r2SCAN gives an O atom (bonded to 2 In and 1 Ga; 3.64 Å from the defect) at interstitial H (charge -1; as a hydroxyl; nearest metals Zn at 2.5 Å, In at 2.6 Å, In at 2.6 Å, Ga at 2.7 Å and Zn at 2.9 Å) in amorphous InGaZnO_x (In/Ga/Zn molar ratio 5/1/6) (remark: not checked against measurements; a learned potential made the glass; it may ionize in a larger cell; metals trap two of the electrons, and in HSE06 such forms are almost never as stable as charge +1; without the cell's charged background, about 0.2 eV higher per unit of positive charge; with the core hole its sign may differ) an initial-state O 1s core-level binding energy shift relative to the O average in the defect-free film of -0.33 eV and an initial-state O 1s core-level binding energy shift relative to the same atom in the defect-free structure of -0.37 eV.
r2SCAN gives a Zn atom (with a share of the trapped electrons; neighbours O at 1.93, 1.97 and 2.09 Å; nearest metal Ga at 2.51 Å; 1.72 Å from the defect) at an O vacancy (charge 0; the missing O was bonded to 1 In, 1 Ga and 1 Zn; nearest metals Ga at 1.5 Å, Zn at 1.7 Å, In at 2.3 Å, Zn at 3.0 Å and Zn at 3.2 Å) in a-InGaZnO₄ at a low density of 5.24 g/cm³ (remark: a learned potential made the glass; the structure isn't a minimum in HSE06) a gain ΔN_s in sphere-integrated s-state occupation, referenced to the same atom in the defect-free system of 0.06.
HSE06 gives a Si dangling bond (backed by two C and one N) near the interface of nitrided SiO2 on 4H-SiC(11-20) (0.6 Å into the 4H-SiC from interface 1, total charge +1, reaction: among the atoms of Si-H, a step that forms C-H) (remark: one path at one site in one model; the end differs between HSE06 and r2SCAN; this method missed its lab check) an energy of the final state relative to the neutral passivated site alone and a hole at the valence edge of 4H-SiC of 1.99 eV.
PBE0-D3(BJ)//ωB97X-D3(BJ) gives the dissociative attachment of a free electron to CuF(OH) (gas phase, products Cu(OH)⁻ and F) (remark: not checked against measurements; the double hybrid and the other functionals disagree) a thermochemical threshold at 0 K of 2.93 eV.